Calculated properties

We ran HSE06 on a (100) slab of W2NiP3 [C2/m, no. 12] (12.1-Å-thick slab) (remark: doubtful: it includes the strain energy of another functional's geometry) and found that its surface energy is 2.14 J/m2. When In substituting for Si (8-fold site) in BaPd6Si4 [P-6m2] (1 in 12) is calculated with BEEF-vdW, the density of states within about 0.4 eV of the Fermi level is 0.416 states/eV per atom. We ran r²SCAN on SrCuTaS4 [P21/m, no. 11] and found that its calculated smallest direct gap is 2.259 eV. We ran HSE06 on neutral Nb on the Ta site (site 2 of 2) in Ta2Nb3VC3 [P3m1, no. 156] (36-atom simulation cell) and found that its density of states within about 0.4 eV of the Fermi level is 0.271 states/eV per atom.